First-principles data

Calculations on Sc2PSbO8 [#65] with r2SCAN yield a transverse elastic wave velocity in the polycrystal of 4.883 km/s and a Debye temperature (elastic) of 735.1 K.